DFT results

| Compound | Case | Theory | Remark | E_seg at the most stable site vs. the same site type in bulk NiAl (negative if bound) [eV] |
|---|---|---|---|---|
| Mg on the Al site at the Σ3 (112)[1-10] symmetric tilt grain boundary of CsCl-type NiAl | 1.24 solutes per nm² of boundary | GGA-PBEsol | not checked against measurements | -0.10 |